Compound	Symmetry	Theory	Result
MgVZn$_{6}$	P4/mmm, tetragonal	r²SCAN	resistivity times mean free path along worst axis 30.2 ×10⁻¹⁶ Ω m²
Au$_{4}$Zn$_{5}$	C2/m, monoclinic	r²SCAN	resistivity times mean free path along worst axis 10.4 ×10⁻¹⁶ Ω m²
FeRh2Zn	P4/mmm	r²SCAN	resistivity times mean free path along worst axis 18.8 ×10⁻¹⁶ Ω m²
LaYPt2Ga2	P-3m1	r²SCAN	resistivity times mean free path along worst axis 14.3 ×10⁻¹⁶ Ω m²
CeVOTe$_{2}$	C2/m, monoclinic	r²SCAN	resistivity times mean free path along worst axis 138 ×10⁻¹⁶ Ω m²; spin polarisation of current -2 %
Hf9Mo4B	P63/mmc	r²SCAN	resistivity times mean free path along worst axis 41.3 ×10⁻¹⁶ Ω m²
MgAu2Sb	P4/mmm	r²SCAN	resistivity times mean free path along worst axis 33.9 ×10⁻¹⁶ Ω m²
Ba$_{2}$SrTe$_{2}$	P4/mbm, tetragonal	r²SCAN+rVV10	resistivity times mean free path along worst axis 201 ×10⁻¹⁶ Ω m²
Sr6Pd3Pt	P21/m	r²SCAN	resistivity times mean free path along worst axis 78.4 ×10⁻¹⁶ Ω m²
Mg$_{5}$Hf	P4/mmm, tetragonal	r²SCAN	resistivity times mean free path along worst axis 23.4 ×10⁻¹⁶ Ω m²
YAgAu$_{3}$	P2$_{1}$/m, monoclinic	r²SCAN	resistivity times mean free path along worst axis 20.5 ×10⁻¹⁶ Ω m²
SrCaPdAu	Amm2	r²SCAN	resistivity times mean free path along worst axis 29.9 ×10⁻¹⁶ Ω m²
BaPd$_{2}$PtIn$_{4}$	R$\bar{3}$m, rhombohedral	r²SCAN	resistivity times mean free path along worst axis 47.5 ×10⁻¹⁶ Ω m²
Ni$_{2}$TiGa	P6$_{3}$/mmc, hexagonal	r²SCAN	resistivity times mean free path along worst axis 15.7 ×10⁻¹⁶ Ω m²
Ca$_{2}$Pt$_{3}$Cu	P6$_{3}$/mmc, hexagonal	r²SCAN	resistivity times mean free path along worst axis 21.6 ×10⁻¹⁶ Ω m²
Hf$_{5}$TiRu$_{4}$	P4/mmm, tetragonal	r²SCAN	resistivity times mean free path along worst axis 34.2 ×10⁻¹⁶ Ω m²
SmCdTl	P6$_{3}$/mmc, hexagonal	r²SCAN	resistivity times mean free path along worst axis 30.2 ×10⁻¹⁶ Ω m²
Ti5NbRh6	Immm	r²SCAN	resistivity times mean free path along worst axis 25.1 ×10⁻¹⁶ Ω m²
BaCu$_{2}$Ga$_{3}$	Cmcm, orthorhombic	r²SCAN	resistivity times mean free path along worst axis 66.1 ×10⁻¹⁶ Ω m²
LiSrHg$_{2}$F$_{8}$	P$\bar{1}$, triclinic	r²SCAN	resistivity times mean free path along worst axis 227 ×10⁻¹⁶ Ω m²; spin polarisation of current -100 %
Ca$_{3}$Ag$_{4}$Ga$_{4}$	Immm, orthorhombic	r²SCAN	resistivity times mean free path along worst axis 17.7 ×10⁻¹⁶ Ω m²
MoPd5Cu4	P4/mmm	r²SCAN	resistivity times mean free path along worst axis 16.5 ×10⁻¹⁶ Ω m²
MoCo2Ir	Cmcm	r²SCAN	resistivity times mean free path along worst axis 21.3 ×10⁻¹⁶ Ω m²
Mg$_{2}$Au$_{5}$	C2/c, monoclinic	r²SCAN	resistivity times mean free path along worst axis 15.9 ×10⁻¹⁶ Ω m²